Computed values

W2IrRh (Cmmm) was studied in DFT-r2SCAN, where its heat of formation equals -0.23 eV per atom.
SnHfS2Se2 (P3m1) (on the lattice of SnPtS2Se2) was studied in revTPSS, where its calculated band gap equals 0.56 eV.